Computed values

## rubidium platinum carbide (Rb2PtC2) [#164]
HSE06@PBE results
calculated minimum direct band gap: 1.850 eV